First-principles data

Hg5S2Se2Te in R3m was studied in DFT (PBEsol), where its volume equals 28 Å³/atom.
CdZn₃S₃Te in P3m1 was studied in PET-OMAD-S+D3(BJ) (machine-learned potential), where its volume equals 22 Å³/atom.